Computed values

At the HSE level, C on O's site next to In on Hf's site in monoclinic HfO2 (P21/c) (remark: shallow levels aren't counted) shows a lowest stable charge of -3 e.